the dissociation of MoBr4* into MoBr3* and Br* on the Si-terminated (112) surface of tetragonal MoSi2 precovered with 6.5 Br atoms/nm² (1.24 nm² cell) was studied in rev-vdW-DF2 (remark: the layer has a lower arrangement that the search missed; the saddle has no imaginary mode on a rigid slab; the surface itself rearranges; the layer rearranges into a higher form than its reference, and a lower one may exist; getting through the layer probably has a higher barrier), where its length of the breaking Mo-Br bond in the transition state equals 2.99 Å, its total net Bader charge of the adsorbed species in the TS geometry equals -0.82 e and its ZPE correction to the forward barrier equals 0.01 eV.